Computed values

## Rh(111)-mediated conversion of Rh(acac)(CO)₂* to Rh(CO)₂* and acac*, acac: acetylacetonate
r2SCAN+rVV10//rev-vdW-DF2 results
remark: the same calculation in rev-vdW-DF2 missed its lab check; the barrier may be too low, as DFT didn't follow the whole path; DFT didn't follow the whole path; the slab's lower magnetic state isn't used
activation energy from the adsorbed reactant: 0.95 eV
transition-state energy referenced to the vapor-phase reactant: -2.99 eV

## clean (110) surface of NiAl, surface Al atom (bonded to 6 Ni and 4 Al, and to C of the adsorbate; 0.1 Å above the adsorbate-free surface's top heavy atom; one of 2 alike) beside intact adsorbed thiophene, coverage 1.08 per nm²
RPBE ΔSCF on r2SCAN+rVV10 geometries results
remark: its lab check passed, but had no case like this; its calibration, in a metal, may not carry over
Al 2p3/2 XPS peak position on a Fermi-referenced binding-energy scale calibrated with one measured line: 72.53 eV